{"formula": "Sb2BiBrI2", "sg": "P2_1, no. 4", "xc": "DFT-r2SCAN", "remark": "doubtful: it relaxed to a cell whose proportions differ from the given one's by over 8%", "enthalpy of formation [eV per atom]": -0.27}
{"formula": "AlV3", "sg": "Fm-3m", "xc": "PET-OMAD-S (machine-learned potential)", "enthalpy of formation [eV per atom]": -0.08}
{"formula": "WSiC2", "sg": "P3m1, no. 156", "xc": "PET-MAD-S 1.6 (machine-learned potential)", "enthalpy of formation [eV per atom]": 0.16}
{"formula": "W4Re", "sg": "R-3m", "xc": "MACE-MPA-0 (machine-learned potential)", "enthalpy of formation [eV per atom]": 0.04}
{"formula": "BiSnSbTe4", "sg": "R3m, no. 160", "case": "2D form, 1 layer thick", "xc": "SevenNet-l3i5 (machine-learned potential)", "remark": "doubtful: it includes the strain energy of another functional's geometry", "enthalpy of formation [eV per atom]": -0.20}
{"formula": "InGa2N3", "sg": "P2_1/m, no. 11", "xc": "DFT-PBEsol", "enthalpy of formation [eV per atom]": -0.07}
{"formula": "Y2TaNbO8", "sg": "Immm", "xc": "DFT (LDA)", "remark": "doubtful: it includes the strain energy of another functional's geometry", "enthalpy of formation [eV per atom]": -3.46}
{"formula": "AlGa2ScO6", "sg": "R3, no. 146", "xc": "DFT-PBEsol", "enthalpy of formation [eV per atom]": -2.64}